Simulation summary

P$_{C}$ (site 1 of 2) in C$_2$GeSi$_{11}$ (R3m, #160) (1 in 6) was studied in r2SCAN meta-GGA, where its substitutional energy equals -2.01 eV.

Within HSE06 hybrid DFT, Si substituting for As (9-fold site) in CaPd6As4 (P-6m2) (1 in 12) (remark: doubtful: it includes the strain energy of another functional's geometry) is found to have a substitutional energy of -0.81 eV.

Pb$_{Mo}$ in MoNi$_2$Ru$_2$ (I4mm, #107) (1 in 5) was studied in DFT (PBEsol), where its substitutional energy equals 1.86 eV.

Au substituting for Mg (site 2 of 2) in Mg2ZnWO6 (R3) (1 in 8) was studied in DFT (PBEsol), where its substitutional energy equals 7.56 eV.

Within HSE06 hybrid DFT, Ce$_{La}$ (next to 12 Al and 4 Ga) in Al$_7$GaLa$_2$ (P4mm, #99) (1 in 8) (remark: doubtful: the reference from which the result counts may be unsound) is found to have a substitutional energy of -0.60 eV.

Within PET-OMAD-S (machine-learned potential), Al$_{Zn}$ in Ba$_3$Sn$_2$Zn$_2$ (C2/m, #12) (1 in 8) is found to have a substitutional energy of 0.05 eV.

Within DFT (PBEsol), Si substituting for Al in LaGaAl (P63/mmc) (1 in 8) is found to have a substitutional energy of -0.62 eV.

Within vdW-DF2, Cd$_{Mg}$ (site 3 of 3) in Ba$_2$GeMg$_4$Sn$_3$ (C222, #21) (1 in 12) (remark: doubtful: it includes the strain energy of another functional's geometry) is found to have a substitutional energy of 0.28 eV.

Within DFT (PBEsol), Ga$_{Si}$ in Cu$_2$S$_2$Se$_2$SiZn (Fmm2, #42) (1 in 4) is found to have a substitutional energy of -0.10 eV.

Within r2SCAN meta-GGA, Ca$_{Sr}$ (5-fold site) in Ga$_5$InSr$_5$ (P$\bar{6}$m2, #187) (1 in 15) is found to have a substitutional energy of -0.09 eV.

Within r2SCAN meta-GGA, Zr$_{Nb}$ in N$_2$NbY (P6$_3$/mmc, #194) (1 in 8) is found to have a substitutional energy of -0.84 eV.

Within HSE06 hybrid DFT, Ge$_{In}$ (site 2 of 3) in AlGa$_4$In$_3$N$_8$ (R3m, #160) (1 in 9) (remark: doubtful: it includes the strain energy of another functional's geometry) is found to have a substitutional energy of -0.29 eV.

Within DFT (PBEsol), Cr substituting for Au in Nb3Au2 (I4/mmm) (1 in 10) is found to have a substitutional energy of 1.62 eV.

P$_{Se}$ (site 9 of 10) in Se$_{10}$Sn$_2$TaTi$_2$ (P3m1, #156) (1 in 30) was studied in TM (remark: doubtful: it includes the strain energy of another functional's geometry), where its substitutional energy equals 1.54 eV.

Ba$_{Sr}$ in As$_2$Cu$_2$LaSr (P$\bar{3}$m1, #164) (1 in 4) was studied in SG4 (remark: doubtful: it includes the strain energy of another functional's geometry), where its substitutional energy equals 0.21 eV.

Within MACE-MPA-0 (machine-learned potential), Nb$_{Mo}$ (site 3 of 3) in Mo$_3$S$_2$Te$_6$W (Pm, #6) (1 in 6) (remark: doubtful: it includes the strain energy of another functional's geometry) is found to have a substitutional energy of -0.83 eV.

Cr substituting for Cu (4-fold site) in α-Cu3V2O8 (P-1) (1 in 6) was studied in HSE06 hybrid DFT, where its substitutional energy equals -2.59 eV.

Li$_{Ag}$ in AgCa$_4$Mg (P4/mmm, #123) (1 in 4) was studied in DFT-LDA (remark: doubtful: it includes the strain energy of another functional's geometry), where its substitutional energy equals 0.69 eV.

Zn$_{Hf}$ in HfS$_3$ (P2$_1$/m, #11) (1 in 12) was studied in optB88-vdW (remark: doubtful: it includes the strain energy of another functional's geometry), where its substitutional energy equals 5.49 eV.

Selenium-site chlorine (Cl$_\text{Se}$) in Ga$_{2}$CuAsSe$_{2}$ (I-4m2) (1 in 10) was studied in HSE06 hybrid DFT (remark: doubtful: it includes the strain energy of another functional's geometry), where its substitutional energy equals 1.15 eV.

Within DFT (PBEsol), P$_{Se}$ in La$_4$PtS$_2$Se (P2/m, #10) (1 in 4) is found to have a substitutional energy of 0.89 eV.

Within DFT (PBEsol), Ga$_{Sb}$ in BiHf$_2$SbTi$_2$ (I4mm, #107) (1 in 5) is found to have a substitutional energy of 0.10 eV.

Co substituting for Cu (2-fold site) in CuSbS2 (P-1) (1 in 8) was studied in DFT-LDA (remark: doubtful: it includes the strain energy of another functional's geometry), where its substitutional energy equals -0.41 eV.

Within SOGGA, Cl$_{O}$ (1-fold site) in a sheet of CuO$_4$S (1 in 16) (remark: not the ground state; doubtful: it includes the strain energy of another functional's geometry) is found to have a substitutional energy of 0.95 eV.